Calculated properties

formula & symmetry & system & functional & remark & result & expt. \\
\hline
KSrP & P4/nmm & - & PET-OMAD-S+D3(BJ) (machine-learned potential) & - & elastic stiffness coefficient c$_{44}$ 3.09 GPa; polycrystalline Poisson's ratio ν (Hill average) 0.346; longitudinal sound velocity v$_l$ (polycrystalline) 3.440 km/s; transverse elastic wave velocity in the polycrystal 1.670 km/s; Debye temperature (elastic) 174.7 K & - \\
cinnabar (HgS) & - & - & r2SCAN+D3(BJ) & - & hole effective mass (harmonic mean over directions) 1.183 m₀ & - \\
laitakarite (Bi$_4$Se$_3$) & - & +2.4% axial strain along [11-20] at fixed cross-section & r2SCAN+D3(BJ) & - & strain energy E$_s$ 4.349 meV atom⁻¹; uniaxial stress (+ tensile, − compressive) 1.849 GPa & - \\
As$_5$In$_6$P & R3 & - & GFN1-xTB (tight binding) & - & B$_0$ 54 GPa & - \\
BaGa$_2$Mg$_5$ & Immm & - & SevenNet-0 (machine-learned potential) & - & isotropic shear modulus μ (Hill approximation) 13.88 GPa; isotropic Young's modulus in the Voigt–Reuss–Hill (VRH) scheme 36.36 GPa; polycrystalline Poisson's ratio ν (Hill average) 0.310; longitudinal sound velocity v$_l$ (polycrystalline) 3.949 km/s; transverse elastic wave velocity in the polycrystal 2.071 km/s; Debye temperature (elastic) 234.2 K & - \\
CdHg$_3$S$_2$Te$_2$ & R3m & - & MACE-MPA-0 (machine-learned potential) & - & lowest ω$_{opt}$(Γ) (< 0 if imaginary) 19.05 1/cm & - \\
Bi$_2$C$_4$K$_6$O$_{16}$S & Fd-3 & - & DFT-HSE06 & doubtful: it includes the strain energy of another functional's geometry & heat of formation -1.5 eV per atom & - \\
C$_{12}$H$_{10}$Cl$_2$CdN$_2$O$_4$ & P-1 & - & rVV10 & - & effective mass of electrons 5.73 m₀ & - \\
CrFe5Ni & R3m & - & MACE-MPA-0 (machine-learned potential) & - & lowest ω$_{opt}$(Γ) (< 0 if imaginary) 38.95 1/cm & - \\
CdGa$_2$Sc$_2$ & P4/mbm & - & DFT-PBEsol & - & heat of formation -0.6 eV per atom & - \\
GeNbO$_4$ & I-4 & - & DFT-r2SCAN & - & density of electronic states g(E) within roughly 0.2 eV on either side of the Fermi level 0.491 states/eV per atom; isotropic shear modulus μ (Hill approximation) 5.14 GPa; isotropic Young's modulus in the Voigt–Reuss–Hill (VRH) scheme 13.53 GPa; elastic stiffness coefficient c$_{11}$ 16.86 GPa; elastic stiffness coefficient c$_{12}$ 4.32 GPa; elastic stiffness coefficient c$_{13}$ 11.71 GPa & - \\
Hf$_3$W & Immm & - & DFT-r2SCAN & - & B$_0$ 130 GPa & - \\
Ge3Se4 & C2/m & +1.6% biaxial strain in the (010) plane & DFT-HSE06 & - & density of electronic states g(E) within roughly 0.2 eV on either side of the Fermi level 0.298 states/eV per atom & - \\
ClLi$_4$N & R-3m & - & DFT-PBEsol & without LO-TO splitting & highest phonon wavenumber at q = 0 (without LO–TO splitting) 619 1/cm & - \\
C$_{10}$H$_8$Br$_2$F$_2$N$_2$Pt & P-1 & pressure: 0.5 GPa & DFT (LDA) & doubtful & hole effective mass (harmonic mean over directions) 3.903 m₀ & - \\
F$_3$La & P6$_3$/m & - & DFT-HSE06 & - & calculated minimum direct band gap 9.964 eV & F3La (P-3c1): band gap 9.7 eV \\